Calculated properties

r2SCAN+rVV10 gives TiO<sub>2</sub> (anatase, 24 f.u.) with 2 of the Ti sites occupied by Sc and 1 of the O sites vacant (lowest-energy config. found, stress = 0, s.g. Pmm2, ideal-anatase axes a ≤ b) (remark: this method missed its lab check) an a-axis soft-mode frequency of 257 cm^-1, a b-axis soft-mode frequency of 252 cm^-1, a wavenumber of the soft transverse optical phonon polarised along c of 323 cm^-1, a soft-mode fraction of the ionic dielectric constant along a of 0.33, a b-axis soft-mode contribution normalized to the b-axis ionic dielectric constant of 0.49 and a relative contribution of the soft mode to the lattice dielectric constant along c of 0.41.
LDA predicts that the perovskite polymorph of LaScO<sub>3</sub> (biaxially strained (001) film, ε = 0%, Pnma structure, pseudocubic axes a<sub>pc</sub> ≤ b<sub>pc</sub>) (remark: the same calculation in r2SCAN+rVV10 missed its lab check; r2SCAN+rVV10 missed a lab check of how strain shifts anatase's soft mode) has an a-axis soft-mode frequency of 161 cm^-1, a b-axis soft-mode frequency of 141 cm^-1, a wavenumber of the soft transverse optical phonon polarised along c of 161 cm^-1, a soft-mode fraction of the ionic dielectric constant along a of 0.29, a b-axis soft-mode contribution normalized to the b-axis ionic dielectric constant of 0.60 and a relative contribution of the soft mode to the lattice dielectric constant along c of 0.30.
PBEsol gives a perovskite cell of 8 SrTiO<sub>3</sub> units with co-substitution of 1 Ti by Nb and 1 O by N (lowest-energy configuration found, zero stress, space group P1, pseudocubic axes with a ≤ b ≤ c) (remark: the same calculation in r2SCAN+rVV10 missed its lab check; the cell is polar, so this may be a frozen ferroelectric's response; omits the quantum motion that keeps real SrTiO3 non-polar) an a-axis soft-mode frequency of 37 cm^-1, a b-axis soft-mode frequency of 37 cm^-1, a wavenumber of the soft transverse optical phonon polarised along c of 37 cm^-1, a soft-mode fraction of the ionic dielectric constant along a of 0.10, a b-axis soft-mode contribution normalized to the b-axis ionic dielectric constant of 0.13 and a relative contribution of the soft mode to the lattice dielectric constant along c of 0.14.
r2SCAN+rVV10 gives TiO<sub>2</sub>:C (rutile, 1 C_Ti in 8 f.u.) (stress-free, space group Cm, the ideal rutile cell's axes a ≤ b) (remark: this method missed its lab check; the cell is polar, so this may be a frozen ferroelectric's response; undoped rutile TiO2 comes out much too soft) an a-axis soft-mode frequency of 77 cm^-1, a b-axis soft-mode frequency of 77 cm^-1, a wavenumber of the soft transverse optical phonon polarised along c of 97 cm^-1, a soft-mode fraction of the ionic dielectric constant along a of 0.51, a b-axis soft-mode contribution normalized to the b-axis ionic dielectric constant of 0.16 and a relative contribution of the soft mode to the lattice dielectric constant along c of 0.41.
PBEsol gives Ruddlesden-Popper Sr3Ti2O7 ((001) film at +1% biaxial strain, space group Fmm2, the ideal Ruddlesden-Popper cell's axes a ≤ b) (remark: the same calculation in r2SCAN+rVV10 missed its lab check; functionals disagree on whether it's polar; the cell is polar, so this may be a frozen ferroelectric's response; its symmetry isn't settled; r2SCAN+rVV10 missed a lab check of how strain shifts anatase's soft mode) an a-axis soft-mode frequency of 34 cm^-1, a b-axis soft-mode frequency of 34 cm^-1, a wavenumber of the soft transverse optical phonon polarised along c of 192 cm^-1, a soft-mode fraction of the ionic dielectric constant along a of 0.70, a b-axis soft-mode contribution normalized to the b-axis ionic dielectric constant of 0.70 and a relative contribution of the soft mode to the lattice dielectric constant along c of 0.30.
LDA predicts that perovskite BaZrO3 with 6 Ca for Ba in 8 formula units (one quasi-random cell, stress-free, space group P42mc, pseudocubic axes a ≤ b ≤ c) (remark: the same calculation in r2SCAN+rVV10 missed its lab check; the perovskite cell's tilts and polarity may come from its cation order; the cell is polar, so this may be a frozen ferroelectric's response) has an a-axis soft-mode frequency of 131 cm^-1, a b-axis soft-mode frequency of 41 cm^-1, a wavenumber of the soft transverse optical phonon polarised along c of 41 cm^-1, a soft-mode fraction of the ionic dielectric constant along a of 0.15, a b-axis soft-mode contribution normalized to the b-axis ionic dielectric constant of 0.47 and a relative contribution of the soft mode to the lattice dielectric constant along c of 0.47.
PBEsol gives TiO<sub>2</sub> in the rutile structure ((110) film at -1% biaxial strain, space group Imma, the ideal rutile cell's axes a ≤ b) (remark: the same calculation in r2SCAN+rVV10 missed its lab check; r2SCAN+rVV10 missed a lab check of how strain shifts anatase's soft mode; undoped rutile TiO2 comes out much too soft) an a-axis soft-mode frequency of 97 cm^-1, a b-axis soft-mode frequency of 97 cm^-1, a wavenumber of the soft transverse optical phonon polarised along c of 88 cm^-1, a soft-mode fraction of the ionic dielectric constant along a of 0.21, a b-axis soft-mode contribution normalized to the b-axis ionic dielectric constant of 0.21 and a relative contribution of the soft mode to the lattice dielectric constant along c of 0.40.
LDA predicts that rutile TiO<sub>2</sub> with 2 Ga_Ti and 1 V_O per 8-f.u. cell (lowest-energy site configuration examined, film of (001) orientation biaxially strained to +2%, P1 space group, axes as in ideal rutile with b ≥ a) (remark: the same calculation in r2SCAN+rVV10 missed its lab check; the cell is polar, so this may be a frozen ferroelectric's response; r2SCAN+rVV10 missed a lab check of how strain shifts anatase's soft mode; undoped rutile TiO2 comes out much too soft) has an a-axis soft-mode frequency of 28 cm^-1, a b-axis soft-mode frequency of 28 cm^-1, a wavenumber of the soft transverse optical phonon polarised along c of 145 cm^-1, a soft-mode fraction of the ionic dielectric constant along a of 0.58, a b-axis soft-mode contribution normalized to the b-axis ionic dielectric constant of 0.60 and a relative contribution of the soft mode to the lattice dielectric constant along c of 0.16.
LDA predicts that rock-salt MgO with 1 Be for Mg in 16 formula units ((111) film clamped to the lattice of TiN, space group Cm, pseudocubic axes a ≤ b ≤ c) (remark: the same calculation in r2SCAN+rVV10 missed its lab check; r2SCAN+rVV10 missed a lab check of how strain shifts anatase's soft mode) has an a-axis soft-mode frequency of 384 cm^-1, a b-axis soft-mode frequency of 384 cm^-1, a wavenumber of the soft transverse optical phonon polarised along c of 384 cm^-1, a soft-mode fraction of the ionic dielectric constant along a of 0.13, a b-axis soft-mode contribution normalized to the b-axis ionic dielectric constant of 0.13 and a relative contribution of the soft mode to the lattice dielectric constant along c of 0.13.
r2SCAN+rVV10 predicts that rutile TiO2 with 2 Sc for Ti and 1 O vacancy in 8 formula units (lowest arrangement found, (110) film clamped to the lattice of MoO2, space group Cm, the ideal rutile cell's axes a ≤ b) (remark: this method missed its lab check; for one orientation of the dopants; r2SCAN+rVV10 missed a lab check of how strain shifts anatase's soft mode; undoped rutile TiO2 comes out much too soft) has an a-axis soft-mode frequency of 174 cm^-1, a b-axis soft-mode frequency of 174 cm^-1, a wavenumber of the soft transverse optical phonon polarised along c of 353 cm^-1, a soft-mode fraction of the ionic dielectric constant along a of 0.40, a b-axis soft-mode contribution normalized to the b-axis ionic dielectric constant of 0.42 and a relative contribution of the soft mode to the lattice dielectric constant along c of 0.47.
PBEsol predicts that rutile TiO<sub>2</sub> with 2 Sc_Ti and 1 V_O per 8-f.u. cell (lowest arrangement found, (110) film clamped to the lattice of RuO2, space group Imm2, the ideal rutile cell's axes a ≤ b) (remark: the same calculation in r2SCAN+rVV10 missed its lab check; for one orientation of the dopants; r2SCAN+rVV10 missed a lab check of how strain shifts anatase's soft mode; undoped rutile TiO2 comes out much too soft) has an a-axis soft-mode frequency of 210 cm^-1, a b-axis soft-mode frequency of 210 cm^-1, a wavenumber of the soft transverse optical phonon polarised along c of 93 cm^-1, a soft-mode fraction of the ionic dielectric constant along a of 0.10, a b-axis soft-mode contribution normalized to the b-axis ionic dielectric constant of 0.10 and a relative contribution of the soft mode to the lattice dielectric constant along c of 0.22.
LDA gives rutile-structured TiO<sub>2</sub> with Y-for-Ti and F-for-O substitutions (2 and 2, respectively, per 8-f.u. supercell) (lowest-energy config. found, stress = 0, SG P1, ideal rutile axes, a ≤ b) (remark: the same calculation in r2SCAN+rVV10 missed its lab check; the rutile cell is partly reconstructed; undoped rutile TiO2 comes out much too soft) an a-axis soft-mode frequency of 210 cm^-1, a b-axis soft-mode frequency of 243 cm^-1, a wavenumber of the soft transverse optical phonon polarised along c of 100 cm^-1, a soft-mode fraction of the ionic dielectric constant along a of 0.09, a b-axis soft-mode contribution normalized to the b-axis ionic dielectric constant of 0.11 and a relative contribution of the soft mode to the lattice dielectric constant along c of 0.20.
r2SCAN+rVV10 gives a rutile-based superlattice of TiO<sub>2</sub> and GeO<sub>2</sub> layered parallel to the (110) plane (2 and 2 cation planes in turn, stress-free, space group Pmma, the ideal rutile cell's axes a ≤ b) (remark: this method missed its lab check; the soft mode is very sensitive to the pseudopotentials; undoped rutile TiO2 comes out much too soft) an a-axis soft-mode frequency of 196 cm^-1, a b-axis soft-mode frequency of 196 cm^-1, a wavenumber of the soft transverse optical phonon polarised along c of 76 cm^-1, a soft-mode fraction of the ionic dielectric constant along a of 0.19, a b-axis soft-mode contribution normalized to the b-axis ionic dielectric constant of 0.19 and a relative contribution of the soft mode to the lattice dielectric constant along c of 0.65.
LDA gives perovskite-type SrTiO<sub>3</sub> with 1 Mg on the Ti sublattice and 1 vacancy on the O sublattice per 4 formula units (most stable configuration found, stress-free, Pm symmetry, pseudocubic setting (a ≤ b ≤ c)) (remark: the same calculation in r2SCAN+rVV10 missed its lab check; the cell is polar, so this may be a frozen ferroelectric's response; omits the quantum motion that keeps real SrTiO3 non-polar) an a-axis soft-mode frequency of 131 cm^-1, a b-axis soft-mode frequency of 51 cm^-1, a wavenumber of the soft transverse optical phonon polarised along c of 48 cm^-1, a soft-mode fraction of the ionic dielectric constant along a of 0.19, a b-axis soft-mode contribution normalized to the b-axis ionic dielectric constant of 0.41 and a relative contribution of the soft mode to the lattice dielectric constant along c of 0.63.
r2SCAN+rVV10 predicts that a (101) superlattice of rutile TiO2 and GeO2 (2 and 1 cation planes in turn, stress-free, space group P21/c, the ideal rutile cell's axes) (remark: this method missed its lab check; undoped rutile TiO2 comes out much too soft) has an a-axis soft-mode frequency of 259 cm^-1, a b-axis soft-mode frequency of 147 cm^-1, a wavenumber of the soft transverse optical phonon polarised along c of 211 cm^-1, a soft-mode fraction of the ionic dielectric constant along a of 0.70, a b-axis soft-mode contribution normalized to the b-axis ionic dielectric constant of 0.12 and a relative contribution of the soft mode to the lattice dielectric constant along c of 0.22.
LDA predicts that perovskite BaSnO3 ((001) film at +1% biaxial strain, space group Fmmm, pseudocubic axes a ≤ b) (remark: the same calculation in r2SCAN+rVV10 missed its lab check; its symmetry isn't settled; r2SCAN+rVV10 missed a lab check of how strain shifts anatase's soft mode) has an a-axis soft-mode frequency of 129 cm^-1, a b-axis soft-mode frequency of 126 cm^-1, a wavenumber of the soft transverse optical phonon polarised along c of 127 cm^-1, a soft-mode fraction of the ionic dielectric constant along a of 0.36, a b-axis soft-mode contribution normalized to the b-axis ionic dielectric constant of 0.38 and a relative contribution of the soft mode to the lattice dielectric constant along c of 0.39.